Simulation summary

Ge3Si5 (space group R3m, #160), Va_Ge^0 center (site 1 of 3), 32-site supercell | revPBE | calculated HOMO-LUMO energy gap ΔEHL 0.000 eV
half-Heusler PtSbY, As_Sb center, sublattice concentration 1/8 | PBEsol (remark: doubtful: the result may owe much to the strain of another method's geometry) | calculated HOMO-LUMO energy gap ΔEHL 0.000 eV
In5P2AsSb2 (space group Cm), neutral In vacancy (next to 1 P and 3 Sb), 30-atom cell | r2SCAN (remark: doubtful: the moment doesn't fit the electron count, so bands are partly filled on this k-mesh) | calculated HOMO-LUMO energy gap ΔEHL 0.000 eV
As5GaIn5P (space group P3m1, #156), As_In^0 center (site 5 of 5), 36-site supercell | HSE06 | calculated HOMO-LUMO energy gap ΔEHL 0.000 eV
Hf3Ge3N8 (space group R3), C substituting for N (next to 3 Hf), 6.25% C | HSE06@PBE | calculated HOMO-LUMO energy gap ΔEHL 1.513 eV
CuLi2MoO8W (space group P1, #1), Va_Li^0 center (site 1 of 2), 26-site supercell | HSE03 | calculated HOMO-LUMO energy gap ΔEHL 1.098 eV | total magnetization of the cell 1 μB | largest single-site spin moment (m_max) 0.767 μB
Al2As3In2Sb (space group R3m, #160), Hg_Al center (next to 1 As and 3 Sb), sublattice concentration 1/8 | PBEsol (remark: doubtful: the moment doesn't fit the electron count, so bands are partly filled on this k-mesh) | calculated HOMO-LUMO energy gap ΔEHL 0.000 eV
Hf2Se6Zr (space group P-3m1, #164) | LDA | calculated HOMO-LUMO energy gap ΔEHL 0.073 eV